{"formula": "CoMgCr4O8", "sg": "F-43m", "case": "N substituting for O (next to 1 Co and 3 Cr), 12.5% N", "xc": "MS2", "remark": "not the ground state", "total spin magnetic moment of the cell [Bohr magnetons]": 14, "maximum local spin moment [Bohr magnetons]": 2.847}